Computed values

Formula & Space group & System & Functional & Result \\
\hline
Mo2Sn3Sb & Fmm2 & - & LDA (VWN) & near-Fermi-level density of states (DOS, window half-width ≈ 0.2 eV) 0.525 states/eV per atom \\
CIrV$_{2}$ & R3m, #160 & +0.5% axial strain in the [11$\bar{2}$0] direction & hybrid DFT (HSE06) & volume per atom 11 Å^3/atom \\
Au$_{2}$In$_{2}$Pd & P$\bar{3}$m1, #164 & - & DFT (r2SCAN) & volume per atom 20 Å^3/atom \\
Cl$_{6}$Cs$_{2}$IrLi & Fm$\bar{3}$m, #225 & - & DFT (PBEsol) & ΔH$_{f}$ -1.4 eV/atom \\